First-principles data

crystal; space group; case; method; remark; result
Y2(CO3)3; Amm2; -; DFT (r2SCAN); -; total magnetic moment per atom 0.00 μB/atom
TiTa3S6; Pmma, No. 51; -; r2SCAN+rVV10; the magnetic order is undecided; "maximum local magnetic moment 0.83 μB; μ_0M_s 0.00 T; Fermi-level spin polarization magnitude 0.00 %; lowest energy among non-FM spin configurations, referenced to FM -2 meV per magnetic atom"
IrSi; P213, No. 198; -; DFT (r2SCAN); -; "shear modulus of elasticity 95 GPa; Young's modulus E 255 GPa"
zinc blende GeSi; -; -; DFT (r2SCAN); -; "shear modulus of elasticity 64 GPa; Young's modulus E 153 GPa"
Fe2Co3Al; P-3m1, No. 164; elements: metals; DFT (r2SCAN); -; formation energy of the most stable exchange antisite pair 0.16 eV
WMoTe4; Pmma; -; the study of doping limits (r2SCAN+rVV10, against HSE06's band edges); -; "p-type Fermi level limit above E_v -1.11 eV; n-type Fermi-level pinning position below the conduction band edge -0.66 eV"
Hf4Zr2Ti2N9; Immm, No. 71; -; DFT (r2SCAN); -; formation energy -1.89 eV atom⁻¹
Al8Cr7Se20; C2/m; -; r2SCAN+rVV10; -; exfoliation energy normalised by in-plane area 15.5 meV Å⁻²